Calculated properties

* In2 S1 Se3 Zn1 (space group No. 1): r2SCAN+rVV10 C45 0.1 GPa, C46 0.0 GPa, C56 0.0 GPa
* C5 Ca4 Ni3 (space group No. 12): DFT-r2SCAN (remark: metallic, and in good metals electrons carry most of the heat) B/G 2.47, speed of longitudinal sound waves 6.17 km s⁻¹, transverse elastic wave velocity vt 3.16 km s⁻¹, average sound speed v_avg 3.54 km s⁻¹, TD 423 K, minimum lattice thermal conductivity κ_min 1.1 W m-1 K-1